## Si(001)/SiO2 system, Si dangling bond (backed by three Si, a model of the Pb1 centre) near the interface, 0.6 Å into the Si from interface 2, total charge 0, reaction: Si-H + H2S → Si-SH + H2
RPBE results
remark: one path at one site in one model; the reactants have a lower arrangement; not checked against measurements
energy of the initial state with respect to a lone neutral passivated site and a free H2S molecule: 1.96 eV

## a Si dangling bond (backed by three C) near the interface of SiO2 on the polar faces of 4H-SiC, 0.8 Å into the 4H-SiC from interface 1, the Si face, (0001), of 4H-SiC against SiO2, total charge 0, reaction: among the atoms of Si-H + H2S, a step that breaks Si-H and S-H and forms Si-H, Si-S and O-H
RPBE results
remark: one path at one site in one model; not checked against measurements
energy of the initial state with respect to a lone neutral passivated site and a free H2S molecule: 1.71 eV
ΔE of the final state (reference: passivated site alone at q = 0 and free H2S): 2.48 eV